First-principles data

Q: What does r2SCAN give for CdS (cadmium sulphide) (P6_3mc, hexagonal) (wurtzite structure, in tension along [2-1-10], other stresses relaxed)?
A: The shortest Cd-S distance (among the unstrained crystal's neighbours, at the highest stress) is 2.54 Å and the longest Cd-S distance (among the unstrained crystal's neighbours, at the highest stress) is 2.66 Å.